DFT results

The band of the O-H stretch of weakly hydrogen-bonded OH bonded to Si (4 modes per cell) at the reacting site before the step O-MoOCl3* + H2O → O-MoOCl2(OH)* + HCl (earlier: MoOCl4 binds at O-H and loses Cl as HCl) on α-cristobalite SiO2(101) with 4.9 single silanols per nm² (1.6 nm² cell) was studied in r2SCAN+rVV10 (remark: such values missed their lab check in r2SCAN+rVV10; rough for a hydrogen-bonded group), where its anharmonic wavenumber (Morse estimate) equals 3555 cm-1.